harmonic transition-state theory on r²SCAN+rVV10//rev-vdW-DF2 gives the transfer of one hydrogen atom from CH3OH* to the surface, leaving CH2OH*, on Ru(10-15) initially covered with 1.8 EtCp groups/nm² (surface cell area 1.69 nm²) (remark: the same calculation in rev-vdW-DF2 missed its lab check on clean surfaces' barriers) a log10 of the forward rate constant in s⁻¹ (200 °C) of 8.0, a log10 of the forward rate constant in s⁻¹ (300 °C) of 8.8, a log10 of the forward rate constant in s⁻¹ (400 °C) of 9.4 and a log10 of the backward rate constant in s⁻¹ (300 °C, per site at unit coverages) of 2.7.

harmonic transition-state theory on RPBE//rev-vdW-DF2 gives the reaction Mo(PhEt)2* → Mo(PhEt)* + PhEt* on Mo(110) precovered with 1.1 PhEt per nm² (1.75 nm² cell, PhEt: ethylbenzene) (remark: only an estimate, as no saddle converged; may be too fast, as any rise to the separated fragments isn't counted; the reactant is unbound in this method, so this means little) a log10 of the forward rate constant in s⁻¹ (200 °C) of 1.6, a log10 of the forward rate constant in s⁻¹ (300 °C) of 3.4 and a log10 of the forward rate constant in s⁻¹ (400 °C) of 4.6.

harmonic transition-state theory on rev-vdW-DF2 gives the reaction NiCp2* → Ni(Cp)* + (Cp)* on Ni/Si-terminated NiSi(111) precovered with 2.6 N(CH3)2 per nm² (surface cell area 1.54 nm²) (remark: this method missed its lab check on clean surfaces' barriers; only an estimate, as no saddle converged; may be too fast, as any rise to the separated fragments isn't counted) a log10 of the forward rate constant in s⁻¹ (200 °C) of -1.0, a log10 of the forward rate constant in s⁻¹ (300 °C) of 1.4 and a log10 of the forward rate constant in s⁻¹ (400 °C) of 3.1.

harmonic transition-state theory on rev-vdW-DF2 gives the reaction Si3H8* + F* → SiH3SiH2SiH2* + HF* on Si-terminated hexagonal MoSi2(10-11) (remark: this method missed its lab check on barriers; the surface itself rearranges) a log10 of the forward rate constant in s⁻¹ (200 °C, per site at unit coverages) of -4.2, a log10 of the forward rate constant in s⁻¹ (300 °C, per site at unit coverages) of -1.3 and a log10 of the forward rate constant in s⁻¹ (400 °C, per site at unit coverages) of 0.7.